{"compound": "RbInSbH", "space_group": "#156", "method": "SevenNet-0+D3(BJ) (machine-learned potential)", "C44 [GPa]": 7.73, "ν (Hill average)": 0.314, "longitudinal wave speed cL in a polycrystal [km s⁻¹]": 2.368, "aggregate shear-wave velocity VS [km s⁻¹]": 1.234, "Debye temperature derived from elastic moduli [K]": 132.3}
{"compound": "Li5CuO2Te", "space_group": "#123", "method": "PET-MAD-S 1.6 (machine-learned potential)", "C44 [GPa]": 16.50, "ν (Hill average)": 0.293, "longitudinal wave speed cL in a polycrystal [km s⁻¹]": 4.757, "aggregate shear-wave velocity VS [km s⁻¹]": 2.572, "Debye temperature derived from elastic moduli [K]": 351.1}